First-principles data

TaNb₄CN₄ (110) [No. 107], 6.6-Å-thick slab; DFT-PBEsol; computed Eg: 0.00 eV
Pt9CuZn2 [P4/mmm]; DFT-r2SCAN; unit-cell parameter a: 3.885 angstrom; lattice parameter c: 11.65 angstrom
CoNiCu₂ intermetallic [No. 156], neutral V_Ni center, 36-atom simulation cell, with respect to the elemental phases; DFT-PBEsol; energy of formation: 1.76 eV
γ-Nb₄N₃ [No. 139], Zn_Nb center (5-fold site), 1 of 20 replaced; DFT-HSE06; density of electronic states g(E) within roughly 0.4 eV on either side of the Fermi level: 0.303 states/eV per atom
L12 Pd₃Cu (111), 11.0-Å-thick slab; HISS (remark: doubtful: it includes the strain energy of another functional's geometry); surface energy: 1.29 J m⁻²
Be₂SeTe (110) [No. 122], 5.7-Å-thick slab; DFT-r2SCAN; conduction band minimum below the vacuum level: 4.05 eV
famatinite-type Cu₃AsSe₄, W_Cu center (site 2 of 2), 1 of 12 replaced; DFT-HSE06; density of electronic states g(E) within roughly 0.4 eV on either side of the Fermi level: 0.276 states/eV per atom
MgLa₂O₄ (magnesium lanthanum oxide) [No. 64], (110) surface, 7.5-Å-thick slab; DFT (LDA); conduction band minimum below the vacuum level: 1.84 eV
VMoNbS6 [Cm]; r2SCAN+D3(BJ); mean layer spacing: 5.995 angstrom
SrCaAu2Zn2 [P-3m1]; DFT-r2SCAN; computed Eg: 0.00 eV
Cd7STe6 [R3m], neutral Te vacancy (site 6 of 6), 42-atom cell, from the pure elements; DFT-HSE06; energy of formation: 2.78 eV
beta-MgMoO₄, Ti_Mo center (site 1 of 2), 1 of 4 replaced; DD-RSH-CAM; computed occupied-unoccupied gap: 5.495 eV; total spin moment ms of the cell: 2 μB; largest atomic spin magnetic moment: 0.840 μB
Rh₄Cu intermetallic [No. 87], (110) surface, 4.2-Å-thick slab; MACE-MPA-0 (machine-learned potential); surface energy: 2.35 J m⁻²
CaPtCuGa2 [P4/nmm]; DFT-r2SCAN; ΔHf: -0.67 eV/atom
Nb₂CoSi₂ (niobium cobalt silicide) [No. 12]; DFT-PBEsol; density of electronic states g(E) within roughly 0.4 eV on either side of the Fermi level: 0.567 states/eV per atom
BaZnSi (barium zinc silicide) [No. 194], (112̄0) surface, 8.6-Å-thick slab; BEEF-vdW (remark: doubtful: it includes the strain energy of another functional's geometry); surface energy: 0.74 J m⁻²
Y₃RhSi₃ (yttrium rhodium silicide) [No. 2], neutral V_Si center (next to 3 Rh, 1 Si and 5 Y), 28-atom simulation cell, with respect to the elemental phases; PET-OMat-S (machine-learned potential); energy of formation: 2.52 eV
BaCa₃Al₈ intermetallic [No. 160], neutral Ba_Ca center (next to 12 Al, 3 Ba and 1 Ca), 48-atom simulation cell, with respect to the elemental phases; DFT-HSE06 (remark: doubtful: it includes the strain energy of another functional's geometry); energy of formation: 0.29 eV
Rh₄InSe₈ (rhodium indium selenide) [No. 119], Te_Se center (4-fold site), 1 of 16 replaced; HISS; density of electronic states g(E) within roughly 0.4 eV on either side of the Fermi level: 0.304 states/eV per atom
CaCo₂BP [No. 107]; HSE12s; computed Eg: 0.00 eV
MgCd₂STe₂ [No. 156]; DFT-HSE06; unit-cell parameter a: 4.452 angstrom; lattice parameter c: 10.95 angstrom; crystallographic density Dx: 4.740 g/cm3; mean nearest-neighbour distance: 2.674 angstrom; shortest interatomic contact: 2.541 angstrom
Ta₅NbTe₈ (tantalum niobium telluride) [No. 6]; OFR2; density of electronic states g(E) within roughly 0.4 eV on either side of the Fermi level: 0.418 states/eV per atom
FeCoPt intermetallic [No. 44]; DFT-PBEsol; V/N: 12.4 A^3/atom
Ba₂CaPd₃O₆ (barium calcium palladium oxide) [No. 69], Bi_Pd center (site 2 of 2), 1 of 6 replaced; GW (G0W0 from r2SCAN); computed occupied-unoccupied gap: 0.792 eV